PBE0-D3(BJ)/SMD//B3LYP-D4 with no outer waters gives the aqueous-phase ligand substitution [Sr(H2O)9]²⁺ + C4H4O6²⁻ → [Sr(C4H4O6)(H2O)7] + 2 H2O (ligand, in any protonation state: L-tartrate) (remark: the same calculation in ωB97M-V/SMD missed its lab check; the method's mean absolute error on like measurements is 8.8 log units) a log10 of the binding constant at 25 °C of 3.1.

r²SCAN-D4/SMD//B3LYP-D4 with 12 explicit outer waters predicts that the aqueous equilibrium [PtCl5(H2O)]⁻ + Cl⁻ ⇌ [PtCl6]²⁻ + H2O (remark: the same calculation in ωB97M-V/SMD missed its lab check; the method's mean absolute error on like measurements is 1.9 log units) has a log10 of the binding constant at 25 °C of -1.6.

PBE0-D3(BJ)/SMD//B3LYP-D4 with 12 explicit outer waters gives the aqueous-phase ligand exchange between [PtCl2(H2O)2] and Cl⁻ yielding [PtCl3(H2O)]⁻ + H2O (remark: the same calculation in ωB97M-V/SMD missed its lab check; the method's mean absolute error on like measurements is 2.2 log units) a log10 of the binding constant at 25 °C of 4.0.

r²SCAN-D4/SMD//B3LYP-D4 with 12 explicit outer waters gives the ligand exchange reaction [AlF2(H2O)4]⁺ + F⁻ → [AlF3(H2O)3] + H2O in water (remark: the same calculation in ωB97M-V/SMD missed its lab check; the method's mean absolute error on like measurements is 1.9 log units) a log10 of the binding constant at 25 °C of 3.8.

PBE0-D3(BJ)/SMD//B3LYP-D4 with no outer waters predicts that the aqueous equilibrium [Mn(H2O)6]²⁺ + NO3⁻ ⇌ [Mn(NO3)(H2O)5]⁺ + H2O (ligand, in any protonation state: nitrate) (remark: the same calculation in ωB97M-V/SMD missed its lab check; the method's mean absolute error on like measurements is 8.8 log units) has a log10 of the binding constant at 25 °C of 1.5.

r²SCAN-D4/SMD//B3LYP-D4 with no outer waters gives [Ba(H2O)9]²⁺ + NO3⁻ = [Ba(NO3)(H2O)8]⁺ + H2O (aqueous) (ligand, in any protonation state: nitrate) (remark: the same calculation in ωB97M-V/SMD missed its lab check; the method's mean absolute error on like measurements is 8.8 log units) a log10 of the binding constant at 25 °C of 0.1.

ωB97M-V/SMD//B3LYP-D4 with 12 explicit outer waters gives the aqueous equilibrium [In(C2H3O2)(H2O)5]²⁺ + C2H3O2⁻ ⇌ [In(C2H3O2)2(H2O)4]⁺ + H2O (ligand, in any protonation state: acetate) (remark: this method missed its lab check; the method's mean absolute error on like measurements is 1.8 log units) a log10 of the binding constant at 25 °C of 3.0 and a standard Gibbs energy of reaction at 25 °C of -17.0 kJ/mol.

PBE0-D3(BJ)/SMD//B3LYP-D4 with no outer waters gives the aqueous equilibrium [Ni(C2H4NO2)(H2O)4]⁺ + C2H4NO2⁻ ⇌ [Ni(C2H4NO2)2(H2O)2] + 2 H2O (ligand, in any protonation state: glycinate) (remark: the same calculation in ωB97M-V/SMD missed its lab check; the method's mean absolute error on like measurements is 8.8 log units) a log10 of the binding constant at 25 °C of 11.0.